First-principles data

r2SCAN+rVV10 on rescaled r2SCAN geometries gives argon trapped by the scandium vacancy in ScAl [Pm-3m] (remark: not checked against measurements) a log₁₀(N_vac/N_host) for a trapped Ar fraction of 0.5 at T = 100 °C of -51.1, a log₁₀(N_vac/N_host) for a trapped Ar fraction of 0.5 at T = 400 °C of -28.5 and a log₁₀(N_vac/N_host) for a trapped Ar fraction of 0.5 at T = 800 °C of -18.0.